crystal; space group; case; functional; calculated smallest direct gap [eV]; measured
CuNb₁₃O₃₃; C2/m, monoclinic; biaxially strained by +3% in the (100) plane; rSCAN; 1.470; -
germanium(IV) selenide (GeSe₂); P4₁2₁2, tetragonal; -; r2SCAN meta-GGA; 1.831; GeSe2 (P21/c): band gap 2.5 eV (crystalline)
2H-plumbous iodide; -; -; HSE06@PBE; 2.858; band gap 2.55 eV
scheelite-type YVO4; I41/a; at 1.5 GPa; r²SCAN0; 5.552; YVO4 (I41/amd) at ambient pressure: band gap 3.5 eV (host of activated phosphor)
KZnCoH₆; P312, trigonal; under 10 GPa pressure; SCAN0; 5.224; -
Si2CN4; Aea2; -; HSEsol; 5.772; -
In₆P₄SbAs; C222, orthorhombic; -; HSE06 hybrid DFT; 0.774; -
K₂Sc₂As₂O; I4/mmm, tetragonal; -; HSE06 hybrid DFT; 0.735; -
BaPbCl₄; P4/mmm, tetragonal; -; GW (G0W0 from HSE06); 5.670; -
C₆H₆N₄O₂; P1̄, triclinic; under 4 GPa pressure; HSE06+D3; 3.843; -
Y₂SSe₂; C2/m, monoclinic; -; rSCAN; 2.192; -
C₆H₁₆O₁₄; P1̄, triclinic; under 0.5 GPa pressure; HSE06+D3; 7.205; -
ordered Cd₀.₅Hg₀.₅GeP₁.₅As₀.₅; P1, triclinic; at the lattice parameters of ZnHgGe₂P₃As; HSE06 hybrid DFT; 1.415; -
Cd₅OTe₄; I4̄m2, tetragonal; uniaxially strained by -2.4% along [001]; GW (G0W0 from r²SCAN); 1.353; -
Ba2MgSeO6; Fm-3m; -; PBEsol+SOC; 0.858; -
Mg₂Sc₂O₅; P6₃/mmc, hexagonal; uniaxially strained by -3% along [11̄00]; MS2; 3.790; -